HSE06 gives Ga on Ti's site next to interstitial H in rutile TiO2 (P42/mnm) (charge -1, spin 1/2, about C1 symmetry, nucleus: Ti with 6 O at 1.86 to 2.05 Å, 2.88 Å from the atom with the most spin) (remark: not checked against measurements) a nuclear quadrupole coupling constant CQ of ⁴⁷Ti of 19.9 MHz and a quadrupolar asymmetry parameter ηQ of 0.18.
PBEsol on HSE06 geometries gives a nitrogen-on-oxygen substitution neighboring a titanium-on-zirconium substitution in monoclinic zirconia (P21/c, No. 14) (charge +2, spin 1/2, on the O site with 3 Zr at a mean 2.09 Å, about C1 symmetry, nucleus: Ti with 6 O at 1.92 to 2.28 Å and 1 N at 2.02 Å, part of the defect, 2.02 Å from the atom with the most spin) (remark: not checked against measurements) a nuclear quadrupole coupling constant CQ of ⁴⁷Ti of -40.0 MHz.